compound; space group; system; theory; remark; result
monoclinic hafnium oxide; -; S–H complex (S_O–H_i), in its lowest form at each charge; HSE06; not checked against measurements; "charge-state transition level (+1/-1) referenced to the VBM 4.06 eV; ∂(ε(+1/-1) − E_VBM)/∂P 3 meV/GPa; d[EC − ε(+1/-1)]/dP -3 meV/GPa"
F on Se's site in free-standing monolayer SnSe (puckered); -; -; rev-vdW-DF2; "an unsure charge correction; such values missed their lab check"; "charge-state transition level (-1/-2) referenced to the VBM 1.53 eV; charge-state transition level (-1/-2) under the CBM -0.52 eV; vacuum-aligned ε(-1/-2) -3.00 eV"
MgO2Zn; Pmc21, orthorhombic; Ag incorporated on the Zn sublattice, an ordered alloy; r2SCAN with HSE06 band edges; "less sure for a partly filled d or f shell; the host's gap may be too narrow; this method missed its lab check"; "charge-state transition level (+1/0) referenced to the VBM 1.01 eV; donor ionization energy (+1/0) 2.85 eV; acceptor ionization energy (0/-1) 1.98 eV; charge-state transition level (0/-1) under the CBM 1.89 eV"
ZnTe; F-43m; Sc on Zn's site; HSE06; "spin-orbit coupling matters here, and is left out; less sure for a partly filled d or f shell; this method missed its lab check"; "charge-state transition level (+1/0) referenced to the VBM 1.72 eV; donor ionization energy (+1/0) 0.61 eV"